the gas-phase oxidative addition Rh(EtCp)(CO) + HI → RhH(EtCp)I(CO) was studied in ωB97X-D3(BJ), where its I-H distance (broken bond, in the product) equals 2.84 Å, its I-H Mayer bond order (broken bond, in the product) equals 0.03, its Rh-I distance (new bond in the product) equals 2.60 Å, its Rh-I Mayer bond order (new bond in the product) equals 0.89, its Rh-H distance (new bond in the product) equals 1.54 Å and its Rh-H Mayer bond order (new bond in the product) equals 0.85.